DFT results

[r2SCAN] Cs₄CaCd₃F₁₂ (Im-3m): shortest Cd–F bond length = 2.23 Å, shortest Ca–F bond length = 2.25 Å, shortest Cs–F bond length = 3.17 Å
[r2SCAN] Y₈CN₃S₄ (R-3m): shortest Y–C bond length = 2.48 Å, shortest Y–N bond length = 2.48 Å, shortest Y–S bond length = 2.77 Å
[r2SCAN] YVSb₃ (Pbcm): shortest V–Sb bond length = 2.75 Å, distance between nearest antimony atoms = 3.01 Å, shortest Y–Sb bond length = 3.18 Å
[r2SCAN] KCuCdF6 (Imma): shortest Cu–F bond length = 1.87 Å, shortest Cd–F bond length = 2.15 Å, shortest K–F bond length = 2.83 Å
[r2SCAN] Hf₃Fe₂Ag (P4/mmm): shortest Hf–Fe bond length = 2.68 Å, shortest Hf–Ag bond length = 3.00 Å
[r2SCAN+rVV10] Rb₂Te₃ (Pnma): distance between nearest tellurium atoms = 2.84 Å, shortest Rb–Te bond length = 3.63 Å
[r2SCAN+U] CaLa₂VO₆ (R-3): shortest V–O bond length = 1.94 Å, shortest Ca–O bond length = 2.27 Å, shortest La–O bond length = 2.38 Å
[r2SCAN] CaSn₂F₁₁ (Ibam): shortest Sn–F bond length = 1.94 Å, distance between nearest fluorine atoms = 2.09 Å, shortest Ca–F bond length = 2.40 Å
[r2SCAN+U] Ca₂TaMoO₆ (P2₁/c): shortest Ta–O bond length = 1.98 Å, shortest Mo–O bond length = 2.12 Å, shortest Ca–O bond length = 2.32 Å
[r2SCAN+rVV10] Sr₂PdSb (P2₁/m): shortest Pd–Sb bond length = 2.78 Å, shortest Sr–Pd bond length = 3.20 Å
[r2SCAN] Ni₂PdAsTe (P2₁/m): shortest Ni–As bond length = 2.30 Å, shortest Pd–As bond length = 2.48 Å, shortest Ni–Te bond length = 2.50 Å
[r2SCAN] MnRu₄Al₅ (P4/mmm): shortest Ru–Al bond length = 2.50 Å, shortest Mn–Al bond length = 2.67 Å
[r2SCAN] CaYRhPd (P4mm): shortest Y–Rh bond length = 2.89 Å, shortest Y–Pd bond length = 2.97 Å, shortest Ca–Rh bond length = 3.06 Å
[r2SCAN] orthorhombic Y(CO₃)(OH): shortest H–O bond length = 0.97 Å, shortest C–O bond length = 1.27 Å, shortest Y–O bond length = 2.25 Å
[r2SCAN] La₈Y₂In (C2/m): shortest La–In bond length = 3.58 Å, distance between nearest lanthanum atoms = 3.59 Å, shortest La–Y bond length = 3.64 Å
[r2SCAN] CaZn₂(AsO₄)₂·4H₂O (Pc): shortest H–O bond length = 0.97 Å, shortest As–O bond length = 1.67 Å, shortest Zn–O bond length = 1.90 Å, shortest Ca–O bond length = 2.32 Å
[r2SCAN] Co4RuAl5 (P4/mmm): shortest Co–Al bond length = 2.46 Å, shortest Ru–Al bond length = 2.53 Å
[r2SCAN] Li₈YO₆ (R-3): shortest Li–O bond length = 1.88 Å, shortest Y–O bond length = 2.25 Å
[r2SCAN] Sc₄Mg₅Ag₂ (P2/m): shortest Mg–Ag bond length = 2.84 Å, shortest Sc–Ag bond length = 2.90 Å, distance between nearest magnesium atoms = 2.91 Å
[r2SCAN] NbMo₇ (P4/mmm): distance between nearest molybdenum atoms = 2.73 Å, shortest Nb–Mo bond length = 2.75 Å
[r2SCAN] MgNiPt₂ (Cmmm): shortest Mg–Pt bond length = 2.67 Å, shortest Ni–Pt bond length = 2.67 Å
[r2SCAN] ordered Ba₁.₅Sr₁.₅Zn₂ (Amm2): distance between nearest zinc atoms = 2.50 Å, shortest Sr–Zn bond length = 3.37 Å, shortest Ba–Zn bond length = 3.60 Å
[r2SCAN] Sc₄HfAg (P4/mmm): shortest Sc–Ag bond length = 2.97 Å, shortest Sc–Hf bond length = 3.18 Å
[r2SCAN] YGaAl (Pnma): shortest Ga–Al bond length = 2.58 Å, shortest Y–Ga bond length = 3.04 Å